Computed values

crystal & space group & method & remark & energy of mixing from LaMoO4 and LaCrO4 in the C2/c structure [meV/atom] \\
\hline
La2CrMoO8 & C2 & vdW-DF2 & doubtful: it includes the strain energy of another functional's geometry & -30.14 \\